Simulation summary

When a neutral Sc interstitial in CsScS2 in R-3m (28-atom cell) is calculated with r2SCAN+rVV10 (remark: doubtful: the moment doesn't fit the electron count, so bands are partly filled on this k-mesh), the M$_{tot}$ per cell is 2.263 μ_B and the maximum atom-resolved spin moment is 0.459 μ_B.
When Zr replacing Ti (ZrTi) in TiNi$_{2}$Te$_{3}$ in P2$_{1}$/m (1 out of 4) is calculated with r2SCAN+rVV10, the energy of substitution is -0.37 eV.
We ran optB88-vdW on the (101) face of Nb$_{5}$Ir$_{4}$Rh in P4/mmm (5.6 Å slab) and found that its DOS near E$_{F}$ (about ±0.2 eV) is 0.981 states/eV per atom.
When P incorporated on the Se sublattice (PSe) in ordered MoS0.5Se0.5Te in P1, No. 1 (1-in-6 replacement) is calculated with r2SCAN+rVV10, the energy of substitution is 1.19 eV.
When Cd replacing Lu (CdLu) in LiLuC$_{2}$O$_{6}$ in R-3 (1 out of 4) is calculated with HSE06, the calculated widest DOS gap near the Fermi level E$_{F}$ is 5.944 eV, the calculated energy gap between occupied and unoccupied states is 0.000 eV, the M$_{tot}$ per cell is 1 μ_B and the maximum atom-resolved spin moment is 0.088 μ_B.
We ran vdW-DF3-opt2 on a neutral Ba vacancy (8-fold site) in Ba2AlTe4 in P21/m (28-atom cell, from the pure elements) (remark: doubtful: it includes the strain energy of another functional's geometry) and found that its defect formation energy is 5.53 eV.
We ran PBEsol on the (010) face of K$_{2}$PbSeTe in P2$_{1}$/m (13.5 Å slab) and found that its ionization potential (IP) is 4.05 eV.
We ran SevenNet-0 (machine-learned potential) on MgCd2S2Se in Cm and found that its Voigt–Reuss–Hill shear modulus is 13.87 GPa, its modulus of elasticity (Hill average) is 38.00 GPa, its Voigt-Reuss-Hill Poisson ratio ν$_{VRH}$ is 0.370, its longitudinal wave speed c$_{L}$ in a polycrystal is 4.036 km/s, its aggregate shear-wave velocity V$_{S}$ is 1.835 km/s and its θ$_{D}$ from the mean sound velocity is 207.0 K.
We ran r2SCAN on Sn substituting for Sb in La2AsSb in R-3m (1 in 7) and found that its a is 4.491 Å, its lattice constant c is 22.26 Å, its mean distance between the dopant and its 6 nearest neighbours is 3.270 Å and its atomic volume change ΔΩ/Ω$_{0}$ is -0.017 %.
When the (110) surface of CaTi2WO8 in C2/m (14.1 Å film) is calculated with HSEsol+SOC (remark: doubtful: it includes the strain energy of another functional's geometry), the E$_{surf}$ is 0.97 J m-2.
When Ta replacing Hf (TaHf) in Sc$_{4}$HfN$_{4}$ in I4/m (1 out of 4) is calculated with MS-PBEl, the DOS near E$_{F}$ (about ±0.4 eV) is 0.338 states/eV per atom.
When Ba replacing Rb (BaRb) in Rb$_{2}$K$_{2}$CdP$_{2}$ in R-3m (1 out of 8) is calculated with PET-OMat-S (machine-learned potential), the energy of substitution is -0.67 eV.
We ran PBEsol on a neutral V vacancy in V2WB6 in P6/mmm (27-atom cell) and found that its DOS near E$_{F}$ (about ±0.4 eV) is 0.354 states/eV per atom.
We ran PBEsol on a neutral Ir vacancy (VIr) (13-fold site) in CrIr$_{2}$ in P-62m (27-atom supercell) and found that its DOS near E$_{F}$ (about ±0.4 eV) is 1.000 states/eV per atom.
When a sheet of HfSn$_{2}$S$_{6}$ in C2/m (1L nanosheet) is calculated with rev-vdW-DF2, the calculated band gap is 0.95 eV.
We ran HSE06 on Ti$_{3}$PtC$_{2}$ in P6$_{3}$/mmc and found that its DOS near E$_{F}$ (about ±0.4 eV) is 0.396 states/eV per atom.
When Se replacing Cl (SeCl) (site 2 of 2) in Cs$_{4}$Cl$_{3}$Br in Cmmm (1 out of 12) is calculated with HSE06, the calculated widest DOS gap near the Fermi level E$_{F}$ is 2.689 eV, the calculated energy gap between occupied and unoccupied states is 1.641 eV, the M$_{tot}$ per cell is 1 μ_B and the maximum atom-resolved spin moment is 0.875 μ_B.
When the (110) face of LiScPdSn in F-43m (11.4 Å slab) is calculated with PET-OMAD-S (machine-learned potential), the E$_{surf}$ is 1.17 J m-2.
We ran AK13 on Rb$_{2}$In$_{2}$SeS$_{3}$ in Pm (remark: doubtful) and found that its hole conductivity effective mass (directional harmonic mean) is 1.192 m_0.
We ran optPBE-vdW on Sn substituting for In (site 4 of 8) in In4TeSe2S in Pm (1 in 16) (remark: doubtful: the moment doesn't fit the electron count, so bands are partly filled on this k-mesh) and found that its calculated energy gap between occupied and unoccupied states is 0.000 eV.
We ran HISS on a sheet of Sc$_{2}$O$_{2}$ClBr in Pmm2 (1L nanosheet) (remark: doubtful) and found that its ionization potential (IP) is 8.66 eV.
When the (110) face of CsNa$_{2}$Bi in Fm-3m (11.5 Å slab) is calculated with r2SCAN+D3(BJ), the ionization potential (IP) is 2.36 eV.
When HgIn$_{2}$PbICl$_{3}$ in Cm is calculated with LDA (remark: doubtful: it includes the strain energy of another functional's geometry), the excess enthalpy over a mechanical mixture of C2/m HgIn$_{2}$PbCl$_{4}$ and C2/m HgIn$_{2}$PbI$_{4}$ is 6.480 meV per atom.
When SrHg$_{2}$InSb in C2/m is calculated with PET-OMAD-S (machine-learned potential), the bulk elastic modulus is 43 GPa.